Within LDA, intermetallic Sr2InAg4Ga3 (P-4m2, no. 115) is found to have a density of states within about 0.2 eV of the Fermi level of 0.483 states/eV per atom. Within r2SCAN, intermetallic NbRuCoPt (Pmmm, no. 47) (+3% biaxial strain in the (001) plane, other dimensions held) is found to have a density of states within about 0.2 eV of the Fermi level of 0.713 states/eV per atom, a mean Fermi velocity of 3.632 10⁵ m/s, an energy relative to the unstrained cell of 45.30 meV/atom and a mean in-plane stress, positive in tension of 16.38 GPa. Ti2Mo2C3 (titanium molybdenum carbide) (R3m, no. 160) (on the lattice of Ti2Cr2C3) was studied in r2SCAN, where its density of states within about 0.2 eV of the Fermi level equals 0.492 states/eV per atom. Within SG4, Mg3Pt4Al (I4/mmm) is found to have a density of states within about 0.2 eV of the Fermi level of 0.197 states/eV per atom. Within r2SCAN, RuAl4Ni5 (P3m1) (on the lattice of RuCo4Ni5) is found to have a density of states within about 0.2 eV of the Fermi level of 0.855 states/eV per atom, a spin polarisation near the Fermi level of -41.11 % and a largest spin moment on one atom of 0.727 μB. InGa2B2Bi5 (R3m) was studied in r2SCAN, where its density of states within about 0.2 eV of the Fermi level equals 0.171 states/eV per atom. Within r2SCAN, intermetallic Mo3V2 (P4/mmm, no. 123) (on the lattice of Mo3Cr2) is found to have a density of states within about 0.2 eV of the Fermi level of 0.601 states/eV per atom. HfGe2 (Cmcm) (+1% uniaxial strain along [001]) was studied in r2SCAN, where its density of states within about 0.2 eV of the Fermi level equals 0.276 states/eV per atom, its energy relative to the unstrained cell equals 1.083 meV/atom and its uniaxial stress, positive in tension equals 1.891 GPa.